First-principles data

r²SCAN+rVV10 gives the etch step (*CH2)(*O)2SiF + CH3F(g) → (*O)2SiF2 + *CH2(CH3) (CH3F breaking the Si-C back bond; CH2 in place of one of the site's O neighbours) on silanol-terminated alpha-cristobalite SiO2 (101) surface, 4.9 OH nm⁻², all single silanols (simulation cell with a 1.63 nm² cross-section parallel to the surface) a ZPE correction to the activation energy from the adsorbed state of -0.13 eV, a ΔZPE of the transition state relative to the separated reactants of -0.09 eV and a ΔZPE_ads (before reaction) of 0.03 eV.